Simulation summary

At the DFT-HSE06 level, a tetragonal Sc$_5$Ag$_4$Al(110) slab [P4/mmm] (4.8 Å thin film) shows a work function φ of 3.7 eV. According to DFT (LDA), a tetragonal LaCu$_2$P$_2$(100) slab [P4/nmm] (8.4 Å thin film) has a work function φ of 4.3 eV. According to HISS, a cubic PdIn$_2$(111) slab [Fm$\bar{3}$m] (14.7 Å thin film) (remark: doubtful) has a work function φ of 4.2 eV. According to DFT-PBEsol, a rhombohedral Ba$_2$Pd$_6$GeAs(11$\bar{2}$0) slab [R$\bar{3}$m] (10.0 Å thin film) has a work function φ of 4.0 eV.